Calculated properties

We ran DFT-r2SCAN on Cr4Si3 (P2) and found that its highest magnetic moment on any atom is 2.84 μB, its magnetic polarization J is 0.08 T, its unsigned degree of spin polarisation at E_F is 21 % and its energy by which FM order is favored over the best competing order is -31 meV per magnetic atom.
We ran r2SCAN+U on BaCr2RuO6 (P-1) (remark: the magnetic order is undecided) and found that its highest magnetic moment on any atom is 2.41 μB, its magnetic polarization J is 0.40 T, its unsigned degree of spin polarisation at E_F is 100 % and its energy by which FM order is favored over the best competing order is -82 meV per magnetic atom.
We ran r2SCAN+U on CuCdO2 (I4/mcm) and found that its highest magnetic moment on any atom is 0.58 μB, its magnetic polarization J is 0.00 T and its energy by which FM order is favored over the best competing order is -167 meV per magnetic atom.
We ran DFT-r2SCAN on BaFe2S4 (P4/nbm) (remark: the magnetic order is undecided) and found that its highest magnetic moment on any atom is 3.34 μB and its magnetic polarization J is 0.00 T.